Computed values

- 6-layer WSe<sub>2</sub> with AbA BcB CaC AbA CaC BcB stacking, sites lettered from the bottom, anions in capitals: HSE06 on r2SCAN+rVV10 geometries (remark: not checked against measurements) VBM weight on layer 6 from the bottom 3 %, conduction-band minimum (CBM) located 0.56 of the way from Γ to K, measured from the upper-surface vacuum level -3.571 eV, fraction of the CBM state localized on layer 1 from the bottom 17 %, fraction of the CBM state localized on layer 2 from the bottom 31 %, fraction of the CBM state localized on layer 3 from the bottom 25 %, fraction of the CBM state localized on layer 4 from the bottom 14 %
- 6-layer MoS<sub>2</sub> (AbA/CaC/BcB/CaC/AbA/BcB stacking), sites lettered from the bottom, anions in capitals: HSE06 on r2SCAN+rVV10 geometries (remark: not checked against measurements) VBM weight on layer 6 from the bottom 11 %, K-point conduction-band minimum (CBM) measured from the upper-surface vacuum level -4.372 eV, fraction of the CBM state localized on layer 1 from the bottom 0.00 %, fraction of the CBM state localized on layer 2 from the bottom 0.00 %, fraction of the CBM state localized on layer 3 from the bottom 100 %, fraction of the CBM state localized on layer 4 from the bottom 0.00 %